{"formula": "Sc7SiS5", "sg": "Cmcm", "xc": "r²SCAN", "first-neighbor distance r(Sc–S) [angstrom]": 2.50, "first-neighbor distance r(Sc–Si) [angstrom]": 2.68}
{"formula": "Cs5BiH2", "sg": "Cmcm", "xc": "r2SCAN+rVV10", "main component Vzz of the EFG tensor at Bi [×10²¹ V/m²]": 24.6, "η of the EFG at Bi": 0.78, "size of the Bi NMR quadrupolar coupling CQ [MHz]": 251, "max. NQR freq. (Bi) [MHz]": 39.6, "main component Vzz of the EFG tensor at H [×10²¹ V/m²]": -0.035, "η of the EFG at H": 0.68}
{"formula": "AgBiSBr2", "sg": "Cmcm", "xc": "r2SCAN+rVV10", "size of the Br NMR quadrupolar coupling CQ [MHz]": 88.1, "max. NQR freq. (Br) [MHz]": 46.1}
{"formula": "Y2NiF8", "sg": "C2/m", "xc": "r2SCAN+U", "hole effective mass along the c axis [m0]": 13}
{"formula": "Fe3Pd8", "sg": "C2/m", "xc": "r²SCAN", "elastic stiffness constant C44 [GPa]": 95.9, "elastic stiffness constant C55 [GPa]": 54.7, "elastic stiffness constant C66 [GPa]": 95.5, "elastic stiffness constant C15 [GPa]": -16.0, "elastic stiffness constant C25 [GPa]": -2.8, "elastic stiffness constant C35 [GPa]": 26.3}
{"formula": "Ba2BiNbO6", "sg": "R-3", "xc": "r²SCAN", "energy separation between the two highest valence bands [eV]": 1.52}
{"formula": "CaZnGe2", "sg": "P21/m", "xc": "r²SCAN", "mean net atomic charge of Ca from Bader analysis [e]": 1.40, "mean net atomic charge of Zn from Bader analysis [e]": -0.03, "mean net atomic charge of Ge from Bader analysis [e]": -0.69}
{"formula": "ZnCrTiS4", "sg": "Imma", "xc": "r²SCAN", "B/G": 2.28, "longitudinal wave velocity [km/s]": 6.15, "transverse acoustic velocity [km/s]": 3.24, "average sound velocity [km/s]": 3.62, "Debye characteristic temperature [K]": 408, "minimum lattice thermal conductivity κ_min [W/mK]": 1.0}